First-principles data

Task: estimate the optB88-vdW//r2SCAN+rVV10 result for the reaction [CHO2]* + Ru(EtCp)2 → EtCp* + [CHO2]Ru(EtCp) (Ru(EtCp)2 = bis(ethylcyclopentadienyl)ruthenium) at a full inhibitor layer of HCOOH (bound by HCOOH + OH* → CHO2* + H2O; 1.4 per nm²), less one molecule per cell, on methylated a-SiO$_{2}$ (SiOCH model) with 2.8 Si-CH$_{3}$ and 1.4 OH per nm² (1.45 nm² cell) (remark: not checked against measurements; one patch of a glass that a learned potential made; the slab may have a lower form).
Answer: ΔE$_{rxn}$ (separated reactants → adsorbed products) 1.38 eV and E(separated products) − E(separated reactants) 2.72 eV

Q: What does transition-state theory with Eckart tunneling on r2SCAN-D4//ωB97X-D3(BJ) give for the gas-phase reaction SiCl3(CH2CH2CH3) + B(OH)(OSiH3)2 → SiCl2(CH2CH2CH3)(OB(OSiH3)2) + HCl (second reactant: a molecular model of boron's hydroxyl; surface modeled: silica) (remark: not checked against measurements; part of the path wasn't followed, so the barrier may be higher)?
A: The common logarithm of the high-pressure limiting rate coefficient in cm³ molecule⁻¹ s⁻¹ at 100 °C is -29.2, the common logarithm of the high-pressure limiting rate coefficient in cm³ molecule⁻¹ s⁻¹ at 200 °C is -26.5, the common logarithm of the high-pressure limiting rate coefficient in cm³ molecule⁻¹ s⁻¹ at 300 °C is -24.7 and the common logarithm of the high-pressure limiting rate coefficient in cm³ molecule⁻¹ s⁻¹ at 400 °C is -23.4.

Q: What does optB88-vdW//rev-vdW-DF2 give for WOF$_{3}$ [P2$_{1}$2$_{1}$2$_{1}$, orthorhombic] (remark: not checked against measurements; open d shells are described poorly without a U)?
A: The harmonic-phonon ΔH$_{f}$ at 298 K relative to W(s), O$_{2}$(g) at 1 bar and F$_{2}$(g) at 1 bar is -2.607 eV/atom.

Task: estimate the r2SCAN+rVV10 result for one yttrium atom on an unsupported, defect-free monolayer of 1T-PtSe$_{2}$ (remark: this method missed its lab check; may not be converged).
Answer: ΔE$_{TS}$ for atom permeation, referenced to the gas-phase atom -3.72 eV and transition-state energy for passing through the sheet, relative to bulk Y 0.61 eV

Q: What does RPBE at r2SCAN's lattice give for Hf on Al's site next to interstitial N in wurtzite AlN [P63mc] (charge -2, Cs symmetry)?
A: The N–Al separation averaged over 3 neighbours of the defect's nitrogen atom (72-site supercell, single-k-point sampling) is 1.981 Å.

Q: What does r2SCAN-D4//ωB97X-D3(BJ) give for gaseous LaCl2(NMe2) (name: dichloro(dimethylamido)lanthanum) (remark: not checked against measurements)?
A: The ionization energy without geometry relaxation is 8.18 eV, the adiabatic ionization energy is 7.40 eV, the VEA is 0.94 eV, the adiabatic electron affinity (EA_a) is 1.01 eV and the vertical photodetachment energy of the anion is 1.10 eV.

Q: What does HSE06 on r2SCAN+rVV10 geometries give for antipolar orthorhombic Pbca Hf$_{0.5}$Zr$_{0.5}$O$_{2}$ with an yttrium cation fraction of 6.25% and a compensating oxygen-vacancy concentration of 1.56% of O sites (clamped to the polar phase's (001) plane at +2% biaxial strain, in its own lowest orientation, one quasi-random Hf15Zr15Y2O63 cell) (remark: not checked against measurements)?
A: The highest occupied level relative to that of the polar Pca2_1 film, aligned at the anions is -0.08 eV and the E$_{CBM}$ − E$_{CBM}$(polar Pca21 film), aligned at the anions is 0.13 eV.

Task: estimate the r2SCAN on r2SCAN+rVV10 geometries result for a Cl atom (bonded to 2 Zn of the surface) of reacted Cl2 (split into Cl (on Zn) and Cl (on O and Zn)) on InGaZnO$_{4}$ (amorphous, bare surface) (coverage 0.86 per nm²) (remark: one small patch, and a learned potential made the glass; other products may be lower).
Answer: Q$_{Bader}$ of Cl (ground state) -0.57 e, final-state partial charge on Cl from Bader analysis, including the charge of the core hole 0.09 e and core-hole-induced increase in the adsorbate's Bader electron count (overestimates CT) 0.29